First-principles data

- orthorhombic ZnIn₂Se₄ (Ama2): r²SCAN (remark: doubtful: it includes the strain energy of another functional's geometry) energy of formation -0.74 eV/atom
- cubic Mg₄GeBr₄ (P4̄3m): GGA-PBEsol energy of formation -0.81 eV/atom
- spinel Co₂AlO₄: GGA-PBEsol energy of formation -1.58 eV/atom
- rhombohedral InAuN₂ (R3̄m): GGA-PBEsol energy of formation 0.95 eV/atom
- tetragonal RuCuAl₂ (P4/mmm): LDA energy of formation -0.51 eV/atom
- tetragonal KMn₄O₅F (P4̄m2): PBE+U energy of formation -1.86 eV/atom
- LaAlGe (I41md): r²SCAN energy of formation -0.81 eV/atom
- tetragonal Sr₂ScBiO₆ (P4/mmm): GGA-PBEsol energy of formation -2.42 eV/atom